revTPSS gives a neutral Al-on-Li antisite (AlLi) in cubic AlOsMoLi (F-43m, cubic) (pure-element reservoirs, 32-atom supercell) (remark: doubtful: it includes the strain energy of another functional's geometry) a formation enthalpy of -0.06 eV. MACE-MPA-0 (machine-learned potential) predicts that rhombohedral GaTiO3 (R3c, rhombohedral) has a ΔH_mix relative to Ga2O3 (R-3c) and Ti2O3 (R-3c) of 84.50 meV/atom. WC predicts that tetragonal Al4InPSb4(100) surface (I-4, tetragonal) (19.2 Å slab) has a CBM depth below vacuum of 4.22 eV. HSE06 predicts that the (010) surface of MgZn4Se4Te (Cm) (8.2 Å film) has a CBM depth below vacuum of 3.32 eV. HSE06 predicts that an Au-for-Ge substitution (AuGe) in CuAl2-type iron digermanide (1 out of 16) has an electronic DOS in a window of about ±0.4 eV centered on the Fermi energy of 0.251 states/eV per atom, a DOS spin polarization near EF of 11.14 % and a max. atomic spin moment ms of 2.498 μB. r2SCAN+SOC predicts that monoclinic SrGeN2(001) surface (P21/c, monoclinic) (10.5 Å slab) (remark: doubtful: it includes the strain energy of another functional's geometry) has a surface energy γ of 1.28 J m⁻². PBEsol gives a (001)-oriented film of SnTiZr (≈8-Å-thick layer with the outermost Sn substituted by Pb, indices in the ordered crystal's lattice basis) a work function φ of 3.61 eV. HSE06 predicts that tetragonal Zn3Au2Nb(101) surface (P4/mmm, tetragonal) (11.1 Å slab) has a calculated Eg of 0.00 eV. r2SCAN gives orthorhombic SnCo2Zr2(100) surface (Cmmm, orthorhombic) (3.9 Å slab) a mean distance to the closest neighbouring atom of 2.463 angstrom, a distance between the top and bottom atomic planes of the slab of 1.921 angstrom and a shortest interatomic distance d_min of 2.439 angstrom. r2SCAN gives a neutral Ti vacancy (VTi) in tetragonal Ti2ZrScP2 (I4mm, tetragonal) (supercell size: 30 atoms) an avg. 1NN radial relaxation around the defect (+ outward, − inward) of -0.073 angstrom and a largest atomic shift in the host crystal of 0.221 angstrom. PBEsol+SOC gives TiAl3-type Pd3V(100) surface (3.8 Å slab) (remark: not the ground state) an electronic DOS in a window of about ±0.2 eV centered on the Fermi energy of 1.183 states/eV per atom, a max. atomic spin moment ms of 1.173 μB and a magnitude of the largest atomic orbital magnetic moment of 0.020 μB. PET-OMAD-S (machine-learned potential) gives BaAu2AgGa (I-4m2) (remark: without LO-TO splitting) a top zone-centre optical mode of 145 cm^-1.